Simulation summary

Task: estimate the one-shot HSE06 on r2SCAN+rVV10 orbitals and geometries result for an unsupported 6-cation-layer Hf0.5Zr0.5O2 (010) slab cleaved from the monoclinic P21/c phase (Hf and Zr in alternate planes, with 1 × (O added as a peroxide) on each face per 27 Å² cell) (remark: this method missed its lab check; the k-mesh can miss a band edge).
Answer: ionisation energy (from the bulk band edge, mean of both faces) 8.86 eV

Task: estimate the r²SCAN result for interstitial H neighboring an O self-interstitial in monoclinic gallia (charge +1, at a 3-fold site of O, C1 symmetry, local vibrational mode: the 3rd highest of 4, mainly a stretch of O-O) (remark: its lab check passed, but had no case like this).
Answer: harmonic wavenumber 1046 cm-1, harmonic wavenumber (80-site cell, one k-point) 1048 cm-1, harmonic wavenumber (D in place of the defect's H) 1044 cm-1, harmonic wavenumber (¹⁸O in place of ¹⁶O at the defect's O) 1016 cm-1 and harmonic wavenumber (¹⁸O in place of ¹⁶O at an O 1.43 Å from the defect's O) 1021 cm-1

Q: What does r²SCAN give for a Sb-on-Si substitution in disilicon dinitride oxide (Si2N2O) (#36) (charge +1)?
A: The Bader charge of O (one atom 1.9 Å from the defect's centre) is -1.40 e, the Bader charge of N (mean over 3 atoms 1.9 Å from the defect's centre) is -2.00 e, the Bader charge of Si (mean over 5 atoms 3.1 Å from the defect's centre) is 3.13 e, the Bader charge of N (mean over 2 atoms 3.2 Å from the defect's centre) is -2.31 e, the Bader charge of Si (one atom 3.2 Å from the defect's centre) is 3.13 e and the Bader charge of Si (one atom 3.3 Å from the defect's centre) is 3.12 e.

Q: What does harmonic transition-state theory on RPBE//rev-vdW-DF2 give for the splitting of adsorbed C2H5 into adsorbed C2H4 and one hydrogen adatom on the Al-terminated (001) face of theta-phase CuAl2 precovered with oxygen at an areal density of 10.9 atoms/nm² (1.46 nm² cell) (remark: the surface itself rearranges; an adsorbed state may be short-lived; the layer has a lower arrangement that the search missed; may include a further rebuilding of the surface)?
A: The log10 of the forward rate constant in s⁻¹ (200 °C) is -2.9, the log10 of the forward rate constant in s⁻¹ (300 °C) is -0.2 and the log10 of the forward rate constant in s⁻¹ (400 °C) is 1.8.